First-principles data

Compound; Space group; Theory; Remark; Top optical phonon [cm⁻¹]
CuPtInPb; F-43m; PET-OMat-S (machine-learned potential); without LO-TO splitting; 110
half-Heusler MnPdSb; -; r2SCAN meta-GGA; without LO-TO splitting; 188